Computed values

| compound | symmetry | theory | SiO2–SnO2 mixing energy (Fd-3m endmembers as reference) [meV atom⁻¹] |
|---|---|---|---|
| cubic SnSiO4 | F-43m | RPA@r2SCAN | 13.12 |